DFT results

## bixbyite indium oxide (Ia3̄), W substitutional on In neighboring an O interstitial (W_In–Oᵢ)
PBE0 results
transition level above valence band (+3/+1): 1.50 eV